Simulation summary

## α-cristobalite SiO$_{2}$(101) surface with 4.9 single silanol groups per nm², C atom (bonded to H and 2 C; one of 3 alike) of intact adsorbed Sc(MeCp)3, coverage = 0.61/nm2
HSE06 ΔSCF on r2SCAN+rVV10 geometries results
remark: not checked against measurements; partly dissociated, with a bond stretched by over 18%
core-level C 1s binding-energy shift (relative to C bonded to H, 2 C and Sc in gaseous Sc(MeCp)3, a mean over 3 such atoms): -0.96 eV

## monoclinic HfO$_{2}$, Ta$_{\mathrm{Hf}}$-N$_{\mathrm{O}}$ complex, 4-fold Hf-coordinated O site, mean distance 2.20 Å, total magnetic moment 1 μB for q = +1 and 0 μB for q = 0, metastable configuration for q = +1
HISS results
remark: one charge is never the lowest (negative U); this method missed its lab check
(1+/0) donor level above the valence band: 1.82 eV
(1+/0) donor level below the conduction band: 4.76 eV